[DFT-PBE] Al3 Au1 Y1 [#107]: density = 6.18 g/cm3, E_hull (compound itself excluded from the hull) = -19 meV atom⁻¹, cohesive energy per atom = 4.10 eV per atom, density of states at the Fermi energy = 0.25 per eV per atom